First-principles data

- Zn2HgCdS4 (P3m1), (0001) in-plane biaxial strain of -1.2%: Stillinger-Weber (force field) energy relative to the unstrained structure 2.887 meV per atom, average in-plane normal stress (+ tensile, − compressive) -1.736 GPa
- Ni2TaHf2Si3 (Cm), (001) in-plane biaxial strain of -2.4%, no out-of-plane cell relaxation: SevenNet-0 (machine-learned potential) energy relative to the unstrained structure 23.44 meV per atom, average in-plane normal stress (+ tensile, − compressive) -11.31 GPa
- InSc2YN4 (P2/m), shear strain of +1.5% between the [100] and [010] directions: r2SCAN+D3(BJ) energy relative to the unstrained structure 1.205 meV per atom, shear stress 2.077 GPa
- ScSb3Se2Te4, isolated sheet, uniaxial ΔL/L0 = +2.4% along the in-plane direction orthogonal to a shortest lattice vector: PBE energy relative to the unstrained structure 2.286 meV per atom, uniaxial stress (tension positive) 0.980 N/m
- CuAu-ordered GaAlAs2, (110) in-plane biaxial strain of -3%: PBEsol energy relative to the unstrained structure 15.81 meV per atom, average in-plane normal stress (+ tensile, − compressive) -3.751 GPa
- B2 ZrRu (Pm-3m), -2.4% biaxial strain in the (001) plane: PET-OMAD-S (machine-learned potential) energy relative to the unstrained structure 22.07 meV per atom, average in-plane normal stress (+ tensile, − compressive) -8.770 GPa
- AlIn4P5 (R3m), uniaxially strained by +2% along [0001], zero transverse strain: PET-OMat-S+D3(BJ) (machine-learned potential) energy relative to the unstrained structure 3.956 meV per atom, σ_uniaxial (tensile > 0) 2.581 GPa
- Ti2CSi (R-3m), (0001) in-plane biaxial strain of +1.6%: SevenNet-l3i5 (machine-learned potential) energy relative to the unstrained structure 5.381 meV per atom, average in-plane normal stress (+ tensile, − compressive) 4.003 GPa